First-principles data

[AM05] Ti4C3O [No. 65]: density of states N(E) averaged over approximately E_F ± 0.4 eV = 0.323 states/eV per atom
[r²SCAN] RhIrSr2O8 [No. 5]: cell volume per atom = 14.7 Å3/atom
[r²SCAN] Ba2MgZnGe2 [C2/m]: mass density = 4.813 g/cm^3, mean nearest-neighbor separation = 2.907 Å, length of lattice vector a = 20.92 Å, unit-cell parameter b = 4.574 Å, length of lattice vector c = 7.945 Å, cell angle beta (conventional cell) = 112.3 deg
[HSE12+SOC] TaZr2SiC4 [No. 156]: density of states N(E) averaged over approximately E_F ± 0.4 eV = 0.270 states/eV per atom
[PET-OMat-S+D3(BJ) (machine-learned potential)] Cd3Hg2Te5 [Cm], neutral Te-on-Hg antisite (site 2 of 2), 30-atom cell, from the pure elements: defect formation enthalpy ΔH_f = 1.45 eV
[HSE] GaCuSr2 [No. 160]: density of states N(E) averaged over approximately E_F ± 0.2 eV = 0.644 states/eV per atom, mean magnitude of the group velocity on the Fermi surface = 3.962 10⁵ m/s
[r²SCAN] MoTaZr2C4 [No. 160]: density of states N(E) averaged over approximately E_F ± 0.2 eV = 0.316 states/eV per atom
[DD-RSH-CAM] CuTl2AsO4 [No. 4], neutral thallium monovacancy (3-fold site), periodic cell with 32 atoms (remark: doubtful): calculated widest gap in the density of states around E_F = 2.428 eV